First-principles data

| formula | symmetry | case | theory | r2SCAN-BTE phonon thermal conductivity at 300 K, maximised over all directions [W/(m·K)] | lattice contribution to the thermal conductivity at 300 K (directional average, single isotope per element, r2SCAN + BTE) [W/(m·K)] | 4-phonon to total scattering rate ratio for heat-carrying modes (phonon BTE, r2SCAN, 300 K) [%] | r2SCAN BTE mean free path Λ50 at 50% thermal conductivity accumulation at 300 K [nm] | lattice thermal conductivity along the a axis at 300 K from the Boltzmann transport equation with r2SCAN [W/(m·K)] | b-axis κl at T = 300 K obtained by solving the BTE with the r²SCAN functional [W/(m·K)] |
|---|---|---|---|---|---|---|---|---|---|
| MoOS | R3m | temperature: 300 | r2SCAN+rVV10 | 110.91 | 84.26 | 2.6 | 101.0 | 110.91 | 110.91 |